compound; system; functional; remark; O 1s XPS binding energy shift (initial-state approximation) referenced to the mean of all O sites in the defect-free film [eV]; initial-state ΔBE(O 1s) vs. the same atom without the defect [eV]
amorphous InGaZnO4 of low density (5.24 g/cm³); "O atom (bonded to 2 Ga and 1 Zn; 3.62 Å from the defect) at an O vacancy holding one H (charge +1; as H on metal; the missing O was bonded to 1 Ga and 2 Zn; nearest metals Ga at 1.9 Å, Zn at 2.1 Å, Zn at 2.2 Å, Zn at 3.0 Å and Ga at 3.0 Å)"; r2SCAN; "not checked against measurements; a learned potential made the glass; includes a lasting rearrangement of the glass; without the cell's charged background, about 0.2 eV higher per unit of positive charge; with the core hole its sign may differ"; -0.11; -0.30